Computed values

AsBiK₆ (P6̄m2), (112̄0) face, 5.9 Å thin film by WC -> electron affinity χ 0.82 eV